Computed values

The etch step (*O)3Si(OH) + HF(g) → (*O)2SiF(OH) + *OH (HF breaking the Si-O back bond) on amorphous SiO2 terminated with free OH groups at 1.4 per nm² (Si site, reactant r(Si-O) = 1.62, 1.63, 1.65, 1.66 Å, rupture of the 1.66 Å bond, A_cell = 1.45 nm²) was studied in HSE06-D3(BJ)//r2SCAN+rVV10 with a ωB97M-V cluster correction (remark: r2SCAN+rVV10 missed its lab check on barriers; one patch of a glass that a learned potential made; one site of one small amorphous model; the surface is metastable, as it has a lower form), where its intrinsic activation barrier (referenced to the adsorbed reactants) equals 0.84 eV. a free-standing (110) slab of tetragonal (P42/nmc) HfO2 with 8 cation layers (hkl relative to a 3.6 Å × 3.6 Å × 5.2 Å cell, unpassivated) was studied in r2SCAN+rVV10 (remark: not checked against measurements; it may have no barrier to the lower form; only metastable), where its average Bader charge on the cations of cation plane 1, counting from the surface of higher vacuum energy equals 2.59 e, its average Bader charge on the cations of cation plane 2, counting from the surface of higher vacuum energy equals 2.66 e, its average Bader charge on the cations of cation plane 3, counting from the surface of higher vacuum energy equals 2.67 e, its average Bader charge on the cations of cation plane 4, counting from the surface of higher vacuum energy equals 2.67 e, its average Bader charge on the cations of cation plane 5, counting from the surface of higher vacuum energy equals 2.67 e and its average Bader charge on the cations of cation plane 6, counting from the surface of higher vacuum energy equals 2.67 e.